MACE-MPA-0 (machine-learned potential) run on Sn5Pb3O12 (P1) finished: transverse speed of sound in a polycrystal = 2.062 km/s, elastic Debye temperature = 274.7 K
PBEsol run on La2CdPbO4Br2 (Amm2) finished: transverse speed of sound in a polycrystal = 1.255 km/s, elastic Debye temperature = 151.4 K
PET-OMAD-S (machine-learned potential) run on La3Zn3SiGe2 (R32) finished: transverse speed of sound in a polycrystal = 2.635 km/s, elastic Debye temperature = 310.1 K
MACE-MPA-0 (machine-learned potential) run on ordered Cd0.75Zn0.25Te0.5S0.5 (Pmm2) finished: transverse speed of sound in a polycrystal = 1.761 km/s, elastic Debye temperature = 190.9 K
PBEsol run on Ta2Pd (I4/mcm) finished: transverse speed of sound in a polycrystal = 2.147 km/s, elastic Debye temperature = 279.9 K
PET-OMat-S (machine-learned potential) run on ordered TaMo1.5W0.5 (Cmmm) finished: transverse speed of sound in a polycrystal = 2.501 km/s, elastic Debye temperature = 328.1 K
PBEsol run on YCd2PO6 (R-3) finished: transverse speed of sound in a polycrystal = 3.510 km/s, elastic Debye temperature = 523.6 K
PET-MAD-S 1.6 (machine-learned potential) run on ordered W2Al0.75Ga0.25 (Immm) finished: transverse speed of sound in a polycrystal = 2.718 km/s, elastic Debye temperature = 361.5 K
PBEsol run on Ga2BNP2 (Cm) finished: transverse speed of sound in a polycrystal = 4.394 km/s, elastic Debye temperature = 600.9 K
HISS run on TaWNi (Ima2) finished: transverse speed of sound in a polycrystal = 3.084 km/s, elastic Debye temperature = 419.0 K
PBEsol run on Zn2HfO4 (C2/m) finished: transverse speed of sound in a polycrystal = 2.541 km/s, elastic Debye temperature = 363.4 K
PET-OMAD-S+D3(BJ) (machine-learned potential) run on Mg2SnPbS2Se2 (Cm) finished: transverse speed of sound in a polycrystal = 2.348 km/s, elastic Debye temperature = 280.2 K
PBEsol run on ordered Al3.5Ga0.5CO4 (Cm) finished: transverse speed of sound in a polycrystal = 4.628 km/s, elastic Debye temperature = 659.5 K
AM05 run on NbNiIrPt (Pmmm) finished: transverse speed of sound in a polycrystal = 2.967 km/s, elastic Debye temperature = 408.1 K
PBEsol run on Ca3TaN3 (Cmcm) finished: transverse speed of sound in a polycrystal = 3.114 km/s, elastic Debye temperature = 403.6 K
MACE-MPA-0 (machine-learned potential) run on Ag6BiSb (Pmm2) finished: transverse speed of sound in a polycrystal = 1.218 km/s, elastic Debye temperature = 149.5 K